Compound & Space group & Case & Functional & Remark & Result \\
\hline
bare Mo(110) & - & C atom (bonded to 2 H and 2 C) of intact adsorbed Si(nPr)(OMe)3, coverage 0.65 per nm² & PBEsol ΔSCF on r2SCAN+rVV10 geometries & its lab check passed, but had no case like this; at best metastable, as a reacted form is lower; the hole is probably overscreened in this small cell; a charge-transfer final state, so the main line may lie higher & C 1s core-level binding energy relative to E_F (calibrated against one experimental peak) 286.52 eV \\
ferroelectric LiTaO₃ & No. 161 & Asᵢ & DD-RSH-CAM & the guest may have taken a host atom's site & d_min(As–O), q = +5 1.80 Å \\
t-phase Hf₀.₅Zr₀.₅O₂ (P42/nmc) with 3.12% Be (cation-site basis) and 1.56% compensating O vacancies (O-site basis) & - & film constrained in plane to the (111) net of the polar phase, biaxially strained by 0%, own lowest-energy orientation, alloy modeled by one Zr₁₆Hf₁₅BeO₆₃ SQS & DFT (PBEsol) & the same calculation in r2SCAN+rVV10 missed its lab check & energy relative to the polar orthorhombic Pca2_1 film 17.4 meV per formula unit \\
the aqueous cleavage of the Si-Ge bond of SiF3-Ge(GeH3)3 (a cluster model of SiGe) by HF2⁻ & - & 3 further explicit waters, etchant at 1 mol/L, associative path & B3LYP-D4/C-PCM & this method missed its lab check; rough, as its top isn't a saddle; ωB97M-V's barriers for Ge and SiGe are far above those from measured etch rates & Gibbs energy change at 25 °C on going from the structure at the foot of the ωB97M-V barrier to the one at its top 39.7 kJ mol⁻¹ \\
wurtzite GaN with Sr on 4.17% of the cation sites and Hf on 4.17% of the cation sites & - & stress-free, one quasi-random Ga44Sr2Hf2N48 cell, uniform polarization reversal through the layered hexagonal structure & r2SCAN+rVV10 & - & volume per cation site at the transition state 23.06 Å^3; saddle-point c/a ratio 1.405; calculated E_g (at the transition state) 1.73 eV \\
a free-standing (111) film of 6 cation layers cut from monoclinic (P21/c) Hf0.5Zr0.5O2 & - & Hf and Zr in alternate planes, bare, doped with 2 Gd for Hf and 1 O vacancy per 49 Å² cell, dopants in the outermost cation layer & PBEsol on r2SCAN+rVV10 geometries & the same calculation in r2SCAN+rVV10 missed its lab check & energy of segregation from the middle of the film (negative if exothermic) -0.993 eV per Gd \\
molybdenum silicide Mo₃Si & No. 223 & freestanding [111]-oriented nanowire, 0.59 nm in diameter,, 16-atom Mo₁₂Si₄ repeat unit, axial transport at 300 K & PBEsol + non-self-consistent spin-orbit coupling on rescaled r2SCAN geometries & not checked against measurements; functionals differ widely on its moments & ballistic conductance for a Fermi level shift of -0.2 eV 0.759 G₀; ballistic conductance for a Fermi level shift of -0.1 eV 0.407 G₀; ballistic conductance for a Fermi level shift of +0.1 eV 0.578 G₀; ballistic conductance for a Fermi level shift of +0.2 eV 0.458 G₀ \\
amorphous SiO₂/monolayer MoS₂ stack & - & Mo atom (bonded to 5 S at 2.35 to 2.39 Å; 4.1 Å from the defect's centre; 3.0 Å into the monolayer MoS2 from the other interface) at an S vacancy with added 2 F (charge -1; spin moment 1 μB; 0.7 Å into the monolayer MoS2 from the interface) in a stack & PBEsol ΔSCF on HSE06+D3(BJ) geometries & atoms' shifts narrowly missed their lab check; one small model of the interface; includes a wider rearrangement of the stack; atoms move off their sites & Mo 3d binding-energy shift excluding final-state screening, vs. the same atom with no defect -0.73 eV; contribution of final-state screening to the molybdenum 3d XPS shift compared with the same atom without the defect 0.02 eV \\
amorphous In-Ga mixed oxide with a molar In-to-Ga ratio of 2:1 & - & O atom (bonded to 4 In; to 3 In and 1 Ga without the defect; 1.98 Å from the defect) at an O vacancy holding one H (charge +1; as H on metal; the missing O was bonded to 4 In; nearest metals In at 2.0 Å, In at 2.3 Å, In at 2.4 Å, In at 2.5 Å and In at 3.3 Å) & HSE06 on r2SCAN geometries & such values missed their lab check; a learned potential made the glass; includes a lasting rearrangement of the glass & ¹⁷O C_Q 3.26 MHz \\
dissociation of adsorbed Al(C₂H₅)₃ into adsorbed Al(C₂H₅)₂ and C₂H₅ on I-precovered, Al-terminated θ-CuAl₂(001) (6.2 I/nm²) & - & slab cell with a surface area of 1.46 nm² & rev-vdW-DF2 & - & Al-C bond length in the transition state (breaking bond) 3.06 Å; modulus of the imaginary harmonic frequency of the transition structure on a rigid slab 23 cm^-1; q_Bader(ads) at the TS -0.01 e; ZPE correction to E_a,fwd 0.04 eV \\
clean (110) facet of GaP & - & etch step *PH2 + *PH → *P + PH3(g) (PH3 forming from PH2 and a neighbouring PH; once the site has reacted with 3 HCl), A_cell = 1.25 nm² & rev-vdW-DF2//r2SCAN+rVV10 & not checked against measurements; the initial surface may have a lower form; the product's form varies between like surfaces & energy barrier for the back reaction from the adsorbed product complex 0.59 eV \\
rutile SnO₂ & No. 136 & (Al_Sn + Nb_Sn) complex, charge +1, spin 1/2, about Cs symmetry, nucleus: Sn with 6 O at 2.07 to 2.08 Å, 4.61 Å from the atom with the most spin & HSE06 hybrid DFT & the isotropic part lacks core polarization & tin-119 hyperfine tensor eigenvalue with the smallest absolute value 15.6 MHz; intermediate-magnitude principal value of the ¹¹⁹Sn hyperfine tensor 15.6 MHz; largest-magnitude principal value of the ¹¹⁹Sn hyperfine tensor 16.8 MHz \\
amorphous Ga-Zn mixed oxide with a molar Ga-to-Zn ratio of 1:2 & - & O atom (bonded to 4 Zn; 2.86 Å from the defect) at an O vacancy (charge +2; the missing O was bonded to 1 Ga and 2 Zn; nearest metals Zn at 2.0 Å, Ga at 2.0 Å, Zn at 2.2 Å, Ga at 3.2 Å and Zn at 3.2 Å) & r2SCAN meta-GGA & such values missed their lab check; a learned potential made the glass; includes a lasting rearrangement of the glass & ¹⁷O C_Q 1.12 MHz; electric-field-gradient (EFG) asymmetry η 0.84 \\
amorphous In-Ga mixed oxide with a molar In-to-Ga ratio of 1:1 & - & O atom (bonded to 3 In and 1 Ga at 1.84 to 2.32 Å), no defects, quench #6 & r2SCAN with semicore states & such values missed their lab check; a learned potential made the glass & ¹⁷O C_Q 2.67 MHz \\
a-InGaZnO (In:Ga:Zn = 2:3:1) & - & O atom (bonded to 2 In and 2 Ga at 1.86 to 2.47 Å), no defects, quench #8 & LAK on r2SCAN geometries & such values missed their lab check; a learned potential made the glass & ¹⁷O C_Q -2.94 MHz \\
a-InGaZnO (In:Ga:Zn = 1:2:1) & - & Zn atom (bonded to 4 O; 3.53 Å from the defect) at an O vacancy holding one H (charge +1; as H on metal; the missing O was bonded to 1 In, 1 Ga and 1 Zn; nearest metals Ga at 1.8 Å, Zn at 2.3 Å, In at 2.6 Å, Ga at 3.2 Å and Zn at 3.3 Å) & LAK on r2SCAN geometries & such values missed their lab check; a learned potential made the glass & ⁶⁷Zn quadrupolar coupling constant C_Q 23.9 MHz \\